DFT results

LiAu3Ga3 (R-3) | r²SCAN | shear modulus μ 30 GPa | Young's modulus of elasticity 80 GPa
Sc2Mg3Ru (P4/mmm) | r2SCAN+rVV10 | shear modulus μ 37 GPa | Young's modulus of elasticity 93 GPa
Ba2NiUO6 (Fm-3m) | r2SCAN+U | shear modulus μ 59 GPa | Young's modulus of elasticity 153 GPa
Sr2IrZn (R3m) | r2SCAN+rVV10 | shear modulus μ 11 GPa | Young's modulus of elasticity 30 GPa
ZnIn2TeS3 (Pm) | r2SCAN+rVV10 | shear modulus μ 18 GPa | Young's modulus of elasticity 47 GPa
Sc10Sn3Sb3 (P-62m) | r2SCAN+rVV10 | shear modulus μ 53 GPa | Young's modulus of elasticity 130 GPa
FeZr7O16 (P1) | r²SCAN | shear modulus μ 90 GPa | Young's modulus of elasticity 232 GPa
Mg3In5 (Cmmm) | r²SCAN | shear modulus μ 13 GPa | Young's modulus of elasticity 35 GPa
MoCd11As24 (P2) | r2SCAN+rVV10 | shear modulus μ 17 GPa | Young's modulus of elasticity 45 GPa
Sr3PtP4 (Immm) | PBEsol | shear modulus μ 29 GPa | Young's modulus of elasticity 76 GPa
Nd4AlSe3 (I4/mmm) | r2SCAN+rVV10 | shear modulus μ 41 GPa | Young's modulus of elasticity 103 GPa
Ta2W3Mo4 (P-3m1) | r²SCAN | shear modulus μ 126 GPa | Young's modulus of elasticity 328 GPa
Ba8Ca7HgMo8F56 (P1) | r2SCAN+U | shear modulus μ 19 GPa | Young's modulus of elasticity 51 GPa
Mo24AuSi7 (Im-3) | r²SCAN | shear modulus μ 137 GPa | Young's modulus of elasticity 351 GPa
SmNbSi (P4/nmm) | r²SCAN | shear modulus μ 50 GPa | Young's modulus of elasticity 128 GPa
Ca2V2O7 (C2/m) | r²SCAN | shear modulus μ 32 GPa | Young's modulus of elasticity 84 GPa
LiAlTiO4 (P4_322) | r²SCAN | shear modulus μ 92 GPa | Young's modulus of elasticity 230 GPa
Tm2Co3Si5 (C2/c) | r²SCAN | shear modulus μ 95 GPa | Young's modulus of elasticity 236 GPa
LaYPd4 (Cmcm) | r²SCAN | shear modulus μ 37 GPa | Young's modulus of elasticity 99 GPa
Ta7Mo5 (P4/mmm) | r²SCAN | shear modulus μ 63 GPa | Young's modulus of elasticity 174 GPa
ZnGaAlS4 (I-4) | r²SCAN | shear modulus μ 31 GPa | Young's modulus of elasticity 78 GPa
Ti3AlC2 MAX phase | LDA | shear modulus μ 139 GPa | Young's modulus of elasticity 331 GPa [measured: shear modulus = 124 GPa, Young's modulus = 297 GPa]
LiPdSb (P6_3/mmc) | r²SCAN | shear modulus μ 19 GPa | Young's modulus of elasticity 53 GPa
YSb3Se6 (R3m) | r²SCAN | shear modulus μ 16 GPa | Young's modulus of elasticity 40 GPa
MgNb2O6 (C2/m) | r²SCAN | shear modulus μ 50 GPa | Young's modulus of elasticity 132 GPa
Ag2CdGeSe2S2 (C2) | r2SCAN+rVV10 | shear modulus μ 14 GPa | Young's modulus of elasticity 39 GPa
Hf2AlC MAX phase (P6_3/mmc) | r²SCAN | shear modulus μ 114 GPa | Young's modulus of elasticity 271 GPa
Y7Au3 (P6_3mc) | r²SCAN | shear modulus μ 18 GPa | Young's modulus of elasticity 50 GPa
InGeTe3 (R-3) | r²SCAN | shear modulus μ 11 GPa | Young's modulus of elasticity 28 GPa
Al5Si (Cmmm) | r²SCAN | shear modulus μ 32 GPa | Young's modulus of elasticity 86 GPa
HfMoAl (Amm2) | r²SCAN | shear modulus μ 72 GPa | Young's modulus of elasticity 187 GPa
Hg5Ga2Se8 (I-4m2) | r2SCAN+rVV10 | shear modulus μ 16 GPa | Young's modulus of elasticity 42 GPa